Computed values

Mg6Pt5Ag, (001) film, about 14 Å thick ({101} on the underlying tetragonal axes), with In for the outermost Mg by r2SCAN → theoretical band-gap energy 0.00 eV
Si3Ge2C3 [C2] by LC-ωPBE → theoretical band-gap energy 5.49 eV
SrCu [R-3m], (11-20) surface, 4.3 Å film by PBEsol → theoretical band-gap energy 0.00 eV
Pt5Cu4 [I4/mmm], (100) face, film thickness 8.1 Å by r2SCAN+SOC → theoretical band-gap energy 0.00 eV
ZnHfN2 [R-3m], (11-20) surface, 13.2 Å film by HSE06 → theoretical band-gap energy 2.47 eV
Ag4ZnIn2 [C2/m], (100) face, film thickness 17.4 Å by HSE06 → theoretical band-gap energy 0.00 eV
CaMgAu4In2 [R-3m] by PBEsol → theoretical band-gap energy 0.00 eV
Sr2AsCl [R-3m], (11-20) surface, 4.5 Å film by r2SCAN+SOC → theoretical band-gap energy 1.53 eV
MnPdO4 [C2/m], 2D sheet, layer count 2 by HSE06 (remark: not the ground state) → theoretical band-gap energy 2.88 eV
Mn2Ag2AlS6 [C2/m], (010) face, film thickness 15.2 Å by HSE06 → theoretical band-gap energy 0.00 eV
Au4Pd3 [Immm] by PBEsol → theoretical band-gap energy 0.00 eV
NbSn2S6 [R-3] by HSE06+D3(BJ) → theoretical band-gap energy 0.00 eV